Calculated properties

Within SOGGA, AlB2-type CrB2 (P6/mmm) (+2.25% biaxial strain in the (11-20) plane, other dimensions held) (remark: without LO-TO splitting) is found to have a highest zone-center phonon of 919 cm⁻¹.
B₅AlN₄As₂ (P3m1, No. 156) was studied in hybrid DFT (HSE06), where its formation energy equals -0.23 eV per atom.
Within SevenNet-l3i5 (machine-learned potential), SrRuIrSe₆ (P312, No. 149) is found to have a lowest optical phonon at the zone centre (negative if imaginary) of -41.20 cm⁻¹.
Tl2Au2Se3S (Amm2) (+1.2% uniaxial strain along [010]) was studied in hybrid DFT (HSE06) (remark: doubtful), where its calculated band gap equals 0.44 eV.
Within MS0, BaCaSn (P4/nmm, No. 129) is found to have a calculated smallest direct gap of 0.436 eV.
Within DFT (r2SCAN), Nb₂VW (Fm-3m, No. 225) is found to have a lattice constant a of 6.393 Å, a density of 10.69 g/cm³ and a mean distance to the nearest neighbour of 2.768 Å.
Within DFT (r2SCAN), CaInGe (P3m1, No. 156) (lattice parameters set to BaInGe values) is found to have a resistivity times mean free path, ρλ (in the basal plane) of 24.93 10⁻¹⁶ Ω m² and a resistivity times mean free path, ρλ (along c) of 18.15 10⁻¹⁶ Ω m².
AlGaTe3 (Cc) (-1% biaxial strain in the (100) plane) was studied in hybrid DFT (HSE06), where its lowest optical phonon at the zone centre (negative if imaginary) equals 37.70 cm⁻¹.
Within hybrid DFT (HSE06), Mn6Ga2SnSi3 (Cmmm) (remark: doubtful: it relaxed to a cell whose proportions differ from the given one's by over 8%) is found to have a density of states within about 0.4 eV of the Fermi level of 0.449 states/eV per atom, a spin polarisation near the Fermi level of -37.98 % and a largest spin moment on one atom of 4.191 μB.
Within hybrid DFT (HSE06), La₃YLu₂Se₃S₃ (Cm, No. 8) is found to have a density of states within about 0.4 eV of the Fermi level of 0.342 states/eV per atom.
SrVZnF₆ (P312, No. 149) was studied in DFT (LDA), where its largest spin moment on one atom equals 2.523 μB.
Within r2SCANh+SOC, BaCdSe₂O₆ (R-3, No. 148) is found to have a calculated smallest direct gap of 5.539 eV.